First-principles data

Hg<sub>2</sub>SeTe (space group R-3m), 0.5 GPa by GGA-PBE → atomic volume 26.5 Å³ per atom
GaIn<sub>2</sub>BP<sub>4</sub> (space group Pm) by r²SCAN → atomic volume 20.5 Å³ per atom
SnWO<sub>5</sub> (space group Pm), uniaxially strained by -2.4% along [100] by GGA-PBE → atomic volume 13.7 Å³ per atom
V2SbTe (space group P-6m2) by GGA-PBEsol (remark: not the ground state) → atomic volume 20.1 Å³ per atom